{"compound": "beta-Nb2N", "method": "r2SCAN meta-GGA", "mean interband ε2 from 800 to 2500 nm": 29}
{"compound": "Zr2Ir", "space_group": "#62", "method": "r2SCAN meta-GGA", "mean interband ε2 from 800 to 2500 nm": 32}
{"compound": "Hf2RhAs", "space_group": "#11", "method": "r2SCAN meta-GGA", "mean interband ε2 from 800 to 2500 nm": 27}
{"compound": "BaCaGe4", "space_group": "#71", "method": "r2SCAN meta-GGA", "mean interband ε2 from 800 to 2500 nm": 22}
{"compound": "ScHfPd4Si2", "space_group": "#38", "method": "r2SCAN meta-GGA", "mean interband ε2 from 800 to 2500 nm": 25}
{"compound": "YZr2RhPt2Zn3", "space_group": "#38", "method": "r2SCAN meta-GGA", "mean interband ε2 from 800 to 2500 nm": 38}
{"compound": "HfTa3Mn4", "space_group": "#123", "method": "r2SCAN meta-GGA", "mean interband ε2 from 800 to 2500 nm": 15}
{"compound": "NiPt3Ge4", "space_group": "Pm", "method": "r2SCAN meta-GGA", "mean interband ε2 from 800 to 2500 nm": 30}
{"compound": "ZrNb2Si2", "space_group": "#127", "method": "r2SCAN meta-GGA", "mean interband ε2 from 800 to 2500 nm": 40}
{"compound": "Y3Zr3TaN8", "space_group": "#166", "method": "r2SCAN meta-GGA", "mean interband ε2 from 800 to 2500 nm": 2.4}
{"compound": "SrCuAu4Zn2", "space_group": "R-3m", "method": "r2SCAN meta-GGA", "mean interband ε2 from 800 to 2500 nm": 38}
{"compound": "Hf6RhBi2", "space_group": "P-62m", "method": "r2SCAN meta-GGA", "mean interband ε2 from 800 to 2500 nm": 30}
{"compound": "LiHoSn", "space_group": "#186", "method": "r2SCAN meta-GGA", "mean interband ε2 from 800 to 2500 nm": 14}
{"compound": "Hf2Zn2In", "space_group": "P4/mbm", "method": "r2SCAN meta-GGA", "mean interband ε2 from 800 to 2500 nm": 27}
{"compound": "LiPa2Pt3", "space_group": "#12", "method": "r2SCAN meta-GGA", "mean interband ε2 from 800 to 2500 nm": 37}
{"compound": "HfTa4Fe5", "space_group": "#123", "method": "r2SCAN meta-GGA", "mean interband ε2 from 800 to 2500 nm": 24}